When 15R-SiC ((0001) biaxial strain, ε = +0.75%) is calculated with BLYP, the mean electron effective mass is 0.37 m_e. When unstrained SiC (15R, R3m) is measured, the electron mass is 1 m_e.